Simulation summary

Formula, Space group, System, observed, Method, Result
MgAl2SnO6, "P-3m1, trigonal", at 4.5 GPa, -, rev-vdW-DF2, lowest photon energy hν with α ≥ 10 μm⁻¹ 4.773 eV; reflectivity at 589 nm 9.491 %; 589 nm refractive index 1.871; extinction coefficient κ (λ = 589 nm) 0.160; 193 nm refractive index 2.105; extinction coefficient κ (λ = 193 nm) 0.324
Sb4S2Se3Te, "Pm, monoclinic", -, -, Hartree-Fock, lowest photon energy hν with α ≥ 10 μm⁻¹ 4.739 eV; reflectivity at 589 nm 28.76 %; 589 nm refractive index 3.313; extinction coefficient κ (λ = 589 nm) 0.000; extinction coefficient κ (λ = 193 nm) 3.957
Ruddlesden-Popper dibarium stannate, "I4/mmm, tetragonal", "+2% uniaxial strain along [110], other dimensions held", -, r2SCANh, lowest photon energy hν with α ≥ 10 μm⁻¹ 4.999 eV; reflectivity at 589 nm 10.59 %; 589 nm refractive index 1.965; extinction coefficient κ (λ = 589 nm) 0.000; 193 nm refractive index 2.424; extinction coefficient κ (λ = 193 nm) 0.460
bismuth orthoarsenate, "I41/amd, tetragonal", -, "BiAsO4 (β, I41/a): refractive index = 2.2 (at 589 nm, only one index listed)", LC-ωPBE, lowest photon energy hν with α ≥ 10 μm⁻¹ 10.01 eV; reflectivity at 589 nm 7.229 %; 589 nm refractive index 1.736; extinction coefficient κ (λ = 589 nm) 0.000; 193 nm refractive index 1.869; extinction coefficient κ (λ = 193 nm) 0.000